Computed values

1. SiO2 (Ibam), Cd substituting for Si (site 2 of 2), 16.7% Cd: DFT (LDA) total magnetic moment per cell 2 μ_B, max. atomic spin moment ms 0.433 μ_B
2. Bi2Ge3O9 (P6_3/m), gallium at the germanium position, 1 out of 6: DFT (PBEsol) (remark: doubtful) total magnetic moment per cell 0.412 μ_B, max. atomic spin moment ms 0.038 μ_B
3. strontium lanthanum indium telluride Sr2LaInTe4 (P2/m), neutral lanthanum on the strontium site (site 1 of 2), calculated in a cell of 32 atoms: r2SCAN+D3(BJ)-ATM (remark: doubtful) total magnetic moment per cell 0.332 μ_B, max. atomic spin moment ms 0.031 μ_B
4. scandium vanadium oxide ScVO4 (C2/c), ruthenium at the vanadium position, 1 out of 4: vdW-DF total magnetic moment per cell 1 μ_B, max. atomic spin moment ms 0.548 μ_B
5. barium magnesium antimonide BaMg2Sb2 (C2/c), neutral magnesium on the antimony site, calculated in a cell of 40 atoms: DFT (PBEsol) (remark: doubtful) total magnetic moment per cell 0.333 μ_B, max. atomic spin moment ms 0.031 μ_B
6. yttrium scandium aluminum nitride YSc2Al3N6 (P-3m1), neutral scandium vacancy defect, calculated in a cell of 48 atoms: DFT (PBEsol) (remark: doubtful: the moment doesn't fit the electron count, so bands are partly filled on this k-mesh) total magnetic moment per cell 1.648 μ_B, max. atomic spin moment ms 0.233 μ_B
7. magnesium cadmium zinc telluride MgCd2ZnTe4 (Pm), antimony at the zinc position, 1 out of 4: DFT (PBEsol) (remark: doubtful) total magnetic moment per cell 0.157 μ_B, max. atomic spin moment ms 0.043 μ_B
8. BaCaC2O6 (P21/m), B substituting for C (site 2 of 2), 1 in 8: DFT (PBEsol) total magnetic moment per cell 0.987 μ_B, max. atomic spin moment ms 0.205 μ_B